First-principles data

Crystal & Symmetry & Functional & Remark & Result & experiment \\
\hline
AlTa7 & Cmmm, No. 65 & PET-OMat-S (machine-learned potential) & - & Hill shear modulus 51.32 GPa; Young's modulus (Voigt–Reuss–Hill average) 140.3 GPa; Voigt-Reuss-Hill Poisson ratio ν_VRH 0.367; polycrystalline longitudinal sound velocity 4.038 km s⁻¹; S-wave velocity of the polycrystalline material 1.853 km s⁻¹; θ_D from the mean sound velocity 237.3 K & - \\
ZnSr2AsSb & P2_1/m, No. 11 & MACE-MPA-0 (machine-learned potential) & - & Hill shear modulus 15.75 GPa; Young's modulus (Voigt–Reuss–Hill average) 40.18 GPa; maximum zone-centre vibrational frequency of the computational cell 247.2 cm-1; Voigt-Reuss-Hill Poisson ratio ν_VRH 0.275; polycrystalline longitudinal sound velocity 3.331 km s⁻¹; S-wave velocity of the polycrystalline material 1.855 km s⁻¹ & - \\
ordered Ta0.75Nb1.25Mo & I4/mmm, No. 139 & SevenNet-l3i5 (machine-learned potential) & - & Hill shear modulus 23.59 GPa; Young's modulus (Voigt–Reuss–Hill average) 68.12 GPa; maximum zone-centre vibrational frequency of the computational cell 206.2 cm-1; Ta2Mo–Nb2Mo mixing energy (P4/mmm endmembers as reference) -0.564 meV/atom; Voigt-Reuss-Hill Poisson ratio ν_VRH 0.444; polycrystalline longitudinal sound velocity 4.603 km s⁻¹ & - \\
ordered ZnS0.6Te0.4 & R3m, No. 160 & Stillinger-Weber (force field) & - & Hill shear modulus 35.86 GPa; Young's modulus (Voigt–Reuss–Hill average) 96.52 GPa; stiffness matrix element C11 188.5 GPa; stiffness matrix element C12 94.51 GPa; stiffness matrix element C13 68.37 GPa; stiffness matrix element C33 127.5 GPa & - \\
ZrIn3Y3Te8 & R-3m, No. 166 & PET-OMAD-S (machine-learned potential) & - & Hill shear modulus 21.93 GPa; Young's modulus (Voigt–Reuss–Hill average) 51.86 GPa; stiffness matrix element C11 57.10 GPa; stiffness matrix element C12 10.89 GPa; stiffness matrix element C13 15.80 GPa; stiffness matrix element C33 46.20 GPa & - \\
Mg2HgGe & Fm-3m & PET-MAD-S 1.6 (machine-learned potential) & - & Hill shear modulus 10.35 GPa; Young's modulus (Voigt–Reuss–Hill average) 29.35 GPa; stiffness matrix element C11 71.41 GPa; stiffness matrix element C12 53.78 GPa; stiffness matrix element C44 11.52 GPa; Voigt-Reuss-Hill Poisson ratio ν_VRH 0.418 & - \\
CaMg5N2Bi2 & I4/mmm & PET-OMAD-S (machine-learned potential) & - & Hill shear modulus 53.02 GPa; Young's modulus (Voigt–Reuss–Hill average) 127.5 GPa; maximum zone-centre vibrational frequency of the computational cell 436.4 cm-1; Voigt-Reuss-Hill Poisson ratio ν_VRH 0.202; polycrystalline longitudinal sound velocity 5.019 km s⁻¹; S-wave velocity of the polycrystalline material 3.066 km s⁻¹ & - \\
MgZnI3Br & P1 & rVV10 & - & Hill shear modulus 3.74 GPa; Young's modulus (Voigt–Reuss–Hill average) 10.00 GPa; Voigt-Reuss-Hill Poisson ratio ν_VRH 0.337 & - \\
MgZn6Se7 & R3m & PET-OMat-S (machine-learned potential) & - & Hill shear modulus 25.06 GPa; Young's modulus (Voigt–Reuss–Hill average) 65.08 GPa; stiffness matrix element C11 93.47 GPa; stiffness matrix element C12 36.81 GPa; stiffness matrix element C13 30.59 GPa; stiffness matrix element C33 101.3 GPa & - \\
V2Nb & Fd-3m, No. 227 & SevenNet-l3i5 (machine-learned potential) & - & Hill shear modulus 32.23 GPa; Young's modulus (Voigt–Reuss–Hill average) 91.69 GPa; stiffness matrix element C11 233.4 GPa; stiffness matrix element C12 178.9 GPa; stiffness matrix element C44 36.07 GPa; Voigt-Reuss-Hill Poisson ratio ν_VRH 0.422 & - \\
ordered LiSnBr0.5Cl2.5 & P1, No. 1 & MACE-MPA-0 (machine-learned potential) & - & Hill shear modulus 5.17 GPa; Young's modulus (Voigt–Reuss–Hill average) 12.86 GPa; Voigt-Reuss-Hill Poisson ratio ν_VRH 0.245; polycrystalline longitudinal sound velocity 2.227 km s⁻¹; S-wave velocity of the polycrystalline material 1.294 km s⁻¹; θ_D from the mean sound velocity 141.8 K & - \\
Sc2Rb2F4BrCl3 & I4mm, No. 107 & HSE & - & Hill shear modulus 22.20 GPa; Young's modulus (Voigt–Reuss–Hill average) 56.59 GPa; maximum zone-centre vibrational frequency of the computational cell 562.8 cm-1; RbScF2Cl2–RbScF2Br2 mixing energy (P4/mmm endmembers as reference) 1.829 meV/atom; Voigt-Reuss-Hill Poisson ratio ν_VRH 0.275; polycrystalline longitudinal sound velocity 4.866 km s⁻¹ & - \\
KO3At & R3c, No. 161 & PET-MAD-S 1.6 (machine-learned potential) & - & Hill shear modulus 16.06 GPa; Young's modulus (Voigt–Reuss–Hill average) 42.50 GPa; stiffness matrix element C11 67.67 GPa; stiffness matrix element C12 33.31 GPa; stiffness matrix element C13 26.94 GPa; stiffness matrix element C33 54.07 GPa & - \\
SnAlSc6C2 & Fm-3m, No. 225 & PET-OMAD-S (machine-learned potential) & - & Hill shear modulus 86.11 GPa; Young's modulus (Voigt–Reuss–Hill average) 201.0 GPa; maximum zone-centre vibrational frequency of the computational cell 553.3 cm-1; Sc3AlC–Sc3SnC mixing energy (Pm-3m endmembers as reference) -15.05 meV/atom; Voigt-Reuss-Hill Poisson ratio ν_VRH 0.167; polycrystalline longitudinal sound velocity 7.270 km s⁻¹ & - \\
AlTiC2 & P4/mmm, No. 123 & PET-OMat-S (machine-learned potential) & - & Hill shear modulus 106.0 GPa; Young's modulus (Voigt–Reuss–Hill average) 272.3 GPa; stiffness matrix element C11 386.0 GPa; stiffness matrix element C12 131.5 GPa; stiffness matrix element C13 128.6 GPa; stiffness matrix element C33 346.5 GPa & - \\
MoFe2ScN & P4/mmm & SevenNet-l3i5 (machine-learned potential) & not the ground state & Hill shear modulus 46.20 GPa; Young's modulus (Voigt–Reuss–Hill average) 127.3 GPa; stiffness matrix element C11 274.9 GPa; stiffness matrix element C12 153.6 GPa; stiffness matrix element C13 108.2 GPa; stiffness matrix element C33 279.7 GPa & - \\
NiV5 & P2/m, No. 10 & PET-OMat-S (machine-learned potential) & - & Hill shear modulus 48.72 GPa; Young's modulus (Voigt–Reuss–Hill average) 134.2 GPa; Voigt-Reuss-Hill Poisson ratio ν_VRH 0.377; polycrystalline longitudinal sound velocity 6.069 km s⁻¹; S-wave velocity of the polycrystalline material 2.698 km s⁻¹; θ_D from the mean sound velocity 385.9 K & - \\
InSc2Zn & Cmcm, No. 63 & GGA-PBEsol & - & Hill shear modulus 38.13 GPa; Young's modulus (Voigt–Reuss–Hill average) 98.48 GPa; Voigt-Reuss-Hill Poisson ratio ν_VRH 0.291; polycrystalline longitudinal sound velocity 4.791 km s⁻¹; S-wave velocity of the polycrystalline material 2.600 km s⁻¹; θ_D from the mean sound velocity 318.8 K & - \\
ordered CdS0.6Te0.4 & R3m, No. 160 & PET-OMAD-S (machine-learned potential) & - & Hill shear modulus 15.00 GPa; Young's modulus (Voigt–Reuss–Hill average) 40.87 GPa; stiffness matrix element C11 73.00 GPa; stiffness matrix element C12 38.47 GPa; stiffness matrix element C13 34.91 GPa; stiffness matrix element C33 83.13 GPa & - \\
SnGa2ZnN4 & I-42m, No. 121 & PET-MAD-S 1.6+D3(BJ) (machine-learned potential) & - & Hill shear modulus 88.68 GPa; Young's modulus (Voigt–Reuss–Hill average) 226.9 GPa; stiffness matrix element C11 231.0 GPa; stiffness matrix element C12 138.4 GPa; stiffness matrix element C13 138.9 GPa; stiffness matrix element C33 246.6 GPa & - \\
In2NaSbTe2 & I-4m2, No. 119 & GGA-PBEsol & - & Hill shear modulus 6.78 GPa; Young's modulus (Voigt–Reuss–Hill average) 18.82 GPa; stiffness matrix element C11 51.39 GPa; stiffness matrix element C12 11.38 GPa; stiffness matrix element C13 21.24 GPa & - \\
InAu2Ag4 & Cm, No. 8 & PET-OMAD-S (machine-learned potential) & - & Hill shear modulus 30.51 GPa; Young's modulus (Voigt–Reuss–Hill average) 84.15 GPa; maximum zone-centre vibrational frequency of the computational cell 151.3 cm-1; Ag6In–Au6In mixing energy (C2/m endmembers as reference) -35.88 meV/atom; Voigt-Reuss-Hill Poisson ratio ν_VRH 0.379; polycrystalline longitudinal sound velocity 3.484 km s⁻¹ & - \\
ordered AgI0.75Cl0.25 & Pm-3m, No. 221 & DFT-LDA & - & Hill shear modulus 15.20 GPa; Young's modulus (Voigt–Reuss–Hill average) 41.94 GPa; maximum zone-centre vibrational frequency of the computational cell 135.0 cm-1; Voigt-Reuss-Hill Poisson ratio ν_VRH 0.380; polycrystalline longitudinal sound velocity 3.296 km s⁻¹; S-wave velocity of the polycrystalline material 1.452 km s⁻¹ & - \\
gallium phosphide & P4_2/mnm, No. 136 & PET-OMAD-S (machine-learned potential) & - & Hill shear modulus 34.80 GPa; Young's modulus (Voigt–Reuss–Hill average) 90.17 GPa; stiffness matrix element C11 107.7 GPa; stiffness matrix element C12 55.64 GPa; stiffness matrix element C13 46.44 GPa; stiffness matrix element C33 154.0 GPa & GaP (F-43m): shear modulus = 56.5 GPa, Young's modulus = 139 GPa (polycrystal, 298 K) \\